Simulation summary

## K₄Ce₃ThSe₈ (R-3m)
DFT-HSE06 results
calculated band gap E_g: 0.00 eV